Computed values

Crystal  Space group  Method  Result
monoclinic O7 Pb1 Ti3  P2_1/m  r2SCAN  mean Bader basin volume (Pb) 20.7 Å³; mean Bader basin volume (Ti) 7.0 Å³; mean Bader basin volume (O) 13.2 Å³
cubic Am1 Br6 Cs2 Na1  Fm-3m  r²SCAN+rVV10  magnetisation 0.19 T
triclinic C25H24AgN8O3P  P1  HSE06  calculated least direct gap 4.52 eV; calculated band gap with spin-orbit coupling 4.48 eV
tetragonal Li6 O7 Si2  P-42_1m  r2SCAN  electron density of states mass 0.65 m_e; effective density of conduction states at 300 K 1.3e+19 per cm³; distance to the next conduction band 2.08 eV; hole mass 9.0 m_e; hole density of states mass 13 m_e; effective density of valence states at 300 K 1.1e+21 per cm³
tetragonal Ba3 O7 Rh2  I4/mmm  HSE06  calculated band gap 0.0 eV
Ca3ZnAl4  Pmmn  r2SCAN  interband ε2 (0.5 eV) 15; interband ε2 (0.75 eV) 21; interband ε2 (1 eV) 34; interband ε2 (1.25 eV) 30; interband ε2 (1.5 eV) 29; interband ε2 (2 eV) 23
Sc4PTe2S  P2/m  r2SCAN  permittivity at 633 nm (ε1) 2.5; permittivity at 633 nm (ε2) 12
orthorhombic O15 P4 Si1 Y2  P2_12_12  r2SCAN  volume 14 Å³/atom
tetragonal Li1 O6 Ru1 Te1  P4_2nm  r2SCAN  mean electron effective mass 1.60 m_e
YbHgF4  P4/mmm  r2SCAN  permittivity at 633 nm (ε1) 2.0; permittivity at 633 nm (ε2) 0.60
hexagonal Hf6 In2 Pt1  P-62m  r2SCAN  nearest neighbours (Hf–Pt) 2.69 Å; nearest neighbours (Hf–In) 3.02 Å
triclinic Ag2 Cl6 Hg1 Pd1  P-1  r²SCAN+rVV10  nearest neighbours (Pd–Cl) 2.30 Å; nearest neighbours (Hg–Cl) 2.36 Å; nearest neighbours (Ag–Cl) 2.58 Å
monoclinic Nb2 Pt1 Si2  C2/m  r2SCAN  states at the Fermi level per eV per atom of its element (Nb 4d) 0.37; states at the Fermi level per eV per atom of its element (Pt 5d) 0.086; states at the Fermi level per eV per atom of its element (Si 3p) 0.046
triclinic C26H26Cu2N8O8  P-1  r²SCAN+rVV10  elastic constant (C24) -6.3 GPa; elastic constant (C25) 1.5 GPa; elastic constant (C26) -13.8 GPa; elastic constant (C34) -12.1 GPa; elastic constant (C35) 1.4 GPa; elastic constant (C36) 0.3 GPa
triclinic Cr3 Fe2 O12  P-1  r²SCAN+U shifted to the HSE06 gap  refractive index at 589 nm (at 27° from c) 2.37; refractive index at 589 nm (at 26° from b) 2.40; refractive index at 589 nm (at 32° from a) 2.42
MgCdTi2O6  R3  r²SCAN shifted to the HSE06 gap  refractive index at long wavelengths 2.12; electronic permittivity 4.50; refractive index at 589 nm 2.18; birefringence at long wavelengths 0.147; birefringence at 589 nm 0.163; Abbe number 27